clean Mo(110) surface, surface Mo atom (bonded to 10 Mo, and to N and Si of the adsorbate; 0.1 Å above the adsorbate-free surface's top heavy atom) beside reacted SiH3(NEt2) (split into C4H11NSi (on Mo) and 2 × H (on Mo)), coverage 0.89 per nm²
functional: RPBE ΔSCF on r2SCAN+rVV10 geometries
remark: its lab check passed, but had no case like this; other products may be lower
core-level Mo 3d5/2 binding energy (from the Fermi level, calibrated to one measured line): 227.86 eV
core-level Mo 3d5/2 binding-energy shift (relative to the substrate's own line): -0.03 eV